Calculations on Hf<sub>6</sub>NiSb<sub>2</sub> (P-62m) with PBEsol yield a volume of 20.0 Å³/atom.
Calculations on the (101) face of ScO (Pmmn) with PBEsol yield a work function of 3.29 eV.
Calculations on ordered CdSe<sub>0.25</sub>S<sub>0.75</sub> (Pmn2<sub>1</sub>) with a calculation of effective masses (r2SCAN on HSE06+D3's structure, without spin-orbit coupling) yield a distance from the electrons' edge to the other spin's of 0.00 eV, an electrons' distance to the next band at their edge of 1.55 eV, a holes' least distance to the next band, among the states near their edge of 0.00 eV, a hole mass in the lightest direction of 1.00 mₑ, a hole mass in the heaviest direction of 1.49 mₑ and a distance from the holes' edge to the other spin's of 0.00 eV.
Calculations on the (21-31) face of CaGa<sub>5</sub> (P6/mmm) with LDA yield a surface energy of 0.64 J/m2.
With r2SCAN+rVV10, we obtain for the (11-21) face of BaPtBi (P-6m2) a surface energy of 0.75 J/m2.
With the study of doping limits (r2SCAN, against HSE06's band edges), we obtain for Pb<sub>2</sub>(PO<sub>4</sub>)I (P2<sub>1</sub>/c) a n-type doping limit below the conduction-band bottom of 0.83 eV.
Calculations on Sc<sub>6</sub>GeTe<sub>5</sub> (C2/m) with r2SCAN yield a volume of 24.9 Å³/atom.
With r2SCAN, we obtain for Mg<sub>2</sub>HfO<sub>4</sub> (P4<sub>1</sub>22) a volume of 11.7 Å³/atom.